When a thin film exposing the (11-20) face of IrB (~14 Å thick, outermost Ir replaced by Ru) is calculated with DFT (r2SCAN), the density of states within about 0.2 eV of the Fermi energy is 0.405 states/eV per atom.
We ran DFT-PBEsol on the (11-20) surface of V2GaC [R-3m] (4.4 Å film) and found that its density of states within about 0.2 eV of the Fermi energy is 0.540 states/eV per atom.
When a (110)-oriented surface of NiAlGe [F-43m, no. 216] (film thickness 7.9 Å) is calculated with r²SCAN+rVV10 (remark: doubtful), the density of states within about 0.2 eV of the Fermi energy is 0.586 states/eV per atom.
When a (110)-oriented surface of Sc4FeGa3 [P4/mmm, no. 123] (film thickness 6.8 Å) is calculated with DFT (r2SCAN), the density of states within about 0.2 eV of the Fermi energy is 0.766 states/eV per atom, the spin polarisation of the electronic states near the Fermi level is -20.14 % and the largest single-site spin moment (m_max) is 2.833 Bohr magnetons.
We ran optB86b-vdW on a (110)-oriented surface of TiVMoCo [P4mm, no. 99] (film thickness 6.4 Å) and found that its density of states within about 0.2 eV of the Fermi energy is 1.371 states/eV per atom.
When a (100)-oriented surface of NbIr [Pmma, no. 51] (film thickness 13.7 Å) is calculated with DFT (r2SCAN), the density of states within about 0.2 eV of the Fermi energy is 0.594 states/eV per atom.
We ran DFT-PBEsol on NbRh4Al5 [P4/mmm, no. 123] and found that its density of states within about 0.2 eV of the Fermi energy is 0.310 states/eV per atom, its Voigt–Reuss–Hill shear modulus is 103.3 GPa, its VRH-averaged elastic modulus E is 263.5 GPa, its elastic stiffness coefficient c11 is 336.0 GPa, its elastic stiffness coefficient c12 is 121.1 GPa and its elastic stiffness coefficient c13 is 143.2 GPa.
When the (110) surface of YWC2 [Pnma] (5.8 Å film) is calculated with mTASK, the density of states within about 0.2 eV of the Fermi energy is 0.253 states/eV per atom.
When a (001)-oriented surface of FePdSb4 [P21/c, no. 14] (film thickness 9.6 Å) is calculated with hybrid DFT (HSE06), the density of states within about 0.2 eV of the Fermi energy is 0.272 states/eV per atom.
When PtNi2Sn4 [R-3m, no. 166] is calculated with DFT-PBEsol, the density of states within about 0.2 eV of the Fermi energy is 0.342 states/eV per atom, the Voigt–Reuss–Hill shear modulus is 52.00 GPa, the VRH-averaged elastic modulus E is 136.0 GPa, the elastic stiffness coefficient c11 is 176.3 GPa, the elastic stiffness coefficient c12 is 97.65 GPa and the elastic stiffness coefficient c13 is 75.86 GPa.
When a (100)-oriented surface of Ta3Ge2 [P4/mbm, no. 127] (film thickness 6.8 Å) is calculated with optPBE-vdW, the density of states within about 0.2 eV of the Fermi energy is 0.922 states/eV per atom.
When HfZr4C4N [I4/mmm, no. 139] is calculated with DFT-PBEsol, the density of states within about 0.2 eV of the Fermi energy is 0.169 states/eV per atom, the Voigt–Reuss–Hill shear modulus is 184.8 GPa, the VRH-averaged elastic modulus E is 443.2 GPa, the elastic stiffness coefficient c11 is 481.5 GPa, the elastic stiffness coefficient c12 is 149.4 GPa and the elastic stiffness coefficient c13 is 107.0 GPa.
When a (001)-oriented surface of Zr5S2 [C2/c, no. 15] (film thickness 12.7 Å) is calculated with DFT (r2SCAN), the density of states within about 0.2 eV of the Fermi energy is 0.765 states/eV per atom.
When a (110) film of Ti3WIr2 (about 9 Å thick ({110} on the underlying cubic axes)) is calculated with DFT (r2SCAN), the density of states within about 0.2 eV of the Fermi energy is 0.792 states/eV per atom.
We ran DFT-PBEsol on the (101) surface of Co2ZnAl3 [P4/mmm] (10.9 Å film) and found that its density of states within about 0.2 eV of the Fermi energy is 0.577 states/eV per atom, its spin polarisation of the electronic states near the Fermi level is -0.34 % and its largest single-site spin moment (m_max) is 0.514 Bohr magnetons.
We ran hybrid DFT (HSE06) on the (110) surface of Heusler ScPd2Sn [Fm-3m] (6.9 Å film) and found that its density of states within about 0.2 eV of the Fermi energy is 0.330 states/eV per atom.
When a (0001)-oriented surface of Pt6Ga8Ge [R-3, no. 148] (film thickness 10.5 Å) is calculated with DFT (r2SCAN) (remark: doubtful), the density of states within about 0.2 eV of the Fermi energy is 0.281 states/eV per atom.
When a (110)-oriented surface of AgCu2 [I4/mmm, no. 139] (film thickness 9.6 Å) is calculated with mBEEF, the density of states within about 0.2 eV of the Fermi energy is 0.253 states/eV per atom.
We ran DFT-PBEsol on a (110)-oriented surface of TaCuZn2 [P4mm, no. 99] (film thickness 4.0 Å) and found that its density of states within about 0.2 eV of the Fermi energy is 0.690 states/eV per atom.
When a (110)-oriented surface of Mn2FeSn [F-43m, no. 216] (film thickness 8.4 Å) is calculated with rMS-RPBEl, the density of states within about 0.2 eV of the Fermi energy is 0.629 states/eV per atom, the spin polarisation of the electronic states near the Fermi level is -26.05 % and the largest single-site spin moment (m_max) is 4.024 Bohr magnetons.
We ran optB88-vdW on a thin film exposing the (100) face of BaZn2Sb2 (approximately 13 Å thick, indexed in the ordered unit cell, with Cu on the outermost Zn sites) (remark: doubtful) and found that its density of states within about 0.2 eV of the Fermi energy is 0.280 states/eV per atom.
We ran r²SCAN+SOC on a (010)-oriented surface of Pd5Au [C2/m, no. 12] (film thickness 4.1 Å) (remark: doubtful) and found that its density of states within about 0.2 eV of the Fermi energy is 1.940 states/eV per atom.
When a thin film exposing the (101) face of Ti2WSi2 (approximately 11 Å thick, indexed in the ordered unit cell, with Zr on the outermost Ti sites) is calculated with DFT-PBEsol, the density of states within about 0.2 eV of the Fermi energy is 0.524 states/eV per atom.
When a (10-10)-oriented surface of TiPd7Cu4 [P-3m1, no. 164] (film thickness 7.4 Å) is calculated with hybrid DFT (HSE06), the density of states within about 0.2 eV of the Fermi energy is 0.318 states/eV per atom.
We ran HISS on RhCo4Ga5 [P4/mmm, no. 123] and found that its density of states within about 0.2 eV of the Fermi energy is 0.287 states/eV per atom and its largest single-site spin moment (m_max) is 1.447 Bohr magnetons.
When a (110)-oriented surface of Ru2NiCu [P4/mmm, no. 123] (film thickness 5.4 Å) is calculated with hybrid DFT (HSE06), the density of states within about 0.2 eV of the Fermi energy is 0.919 states/eV per atom.
We ran BLYP on Ti4IrAu [P4/mmm, no. 123] and found that its density of states within about 0.2 eV of the Fermi energy is 0.523 states/eV per atom.
When a (110)-oriented surface of Nb5Mo4Al [P4/mmm, no. 123] (film thickness 9.1 Å) is calculated with r²SCAN+SOC, the density of states within about 0.2 eV of the Fermi energy is 0.796 states/eV per atom.
When GdPdSb2 [P4/nmm, no. 129] is calculated with optPBE-vdW, the density of states within about 0.2 eV of the Fermi energy is 0.738 states/eV per atom, the spin polarisation of the electronic states near the Fermi level is -17.68 % and the largest single-site spin moment (m_max) is 6.725 Bohr magnetons.
We ran DFT-PBEsol on the (11-20) surface of Hf4InGaN2 [P-6m2] (4.8 Å film) and found that its density of states within about 0.2 eV of the Fermi energy is 0.534 states/eV per atom.
We ran DFT (r2SCAN) on a thin film exposing the (0001) face of NbAu4 (~12 Å thick ({111} of the parent cubic lattice), outermost Au replaced by Hg) and found that its density of states within about 0.2 eV of the Fermi energy is 0.613 states/eV per atom.
We ran DFT (r2SCAN) on the (100) surface of MnFeCoNi [I-4m2] (6.9 Å film) and found that its density of states within about 0.2 eV of the Fermi energy is 0.876 states/eV per atom, its spin polarisation of the electronic states near the Fermi level is -65.30 % and its largest single-site spin moment (m_max) is 3.929 Bohr magnetons.